SiO2 on (001) silicon (model 3), regular Si-Si bond with added F (charge -1; 0.4 Å into the Si from the interface; nearest its centre are Si at 0.7 Å, O at 1.1 Å and O at 1.9 Å) in a stack by PBEsol on HSE06 geometries (remark: atoms' shifts narrowly missed their lab check; one small model of the interface; the passivant doesn't stay bonded at the defect; the named bond stays whole, and another breaks) → initial-state Si 2p binding-energy shift caused by the defect (one atom 0.7 Å from the defect's centre) -0.26 eV, initial-state O 1s binding-energy shift caused by the defect (one atom 1.1 Å from the defect's centre) -0.29 eV, initial-state O 1s binding-energy shift caused by the defect (one atom 1.9 Å from the defect's centre) -0.31 eV, initial-state Si 2p binding-energy shift caused by the defect (one atom 2.4 Å from the defect's centre) -0.67 eV, initial-state Si 2p binding-energy shift caused by the defect (one atom 2.9 Å from the defect's centre) -0.25 eV, initial-state Si 2p binding-energy shift caused by the defect (one atom 3.2 Å from the defect's centre) -1.38 eV